DFT results

When a Zn-on-Ba antisite defect (ZnBa) in barium zinc fluoride in Cmc21 (in the growth that favours it most) is calculated with r²SCAN with HSE06 band edges, the E_form at the VBM (q = 0) is 1.16 eV, the E_form at the VBM (q = -1) is 7.14 eV and the E_form at the VBM (q = -2) is 12.79 eV.
We ran r²SCAN+rVV10 with HSE06 band edges on the F vacancy (VF) in titanium(IV) fluoride in Pnma (site 4c at 0.3 0.25 0.42, in the growth that favours it most) (remark: further charges may be stable) and found that its E_form at the VBM (q = +1) is -4.25 eV and its E_form at the VBM (q = 0) is 0.88 eV.
When substitutional F on the O site (FO) in PdGeO4 in C2/m (site 4i at 0.11 0 0.38, in equilibrium with the phases into which the crystal would decompose) is calculated with r²SCAN+rVV10 with HSE06 band edges, the E_form at the VBM (q = +1) is -1.20 eV, the E_form at the VBM (q = 0) is 0.83 eV and the E_form at the VBM (q = -1) is 4.01 eV.
When the Sc vacancy (VSc) in ScAl3N4 in Cm (in the growth that favours it most) is calculated with r²SCAN with HSE06 band edges (remark: further charges may be stable), the E_form at the VBM (q = -3) is 14.03 eV.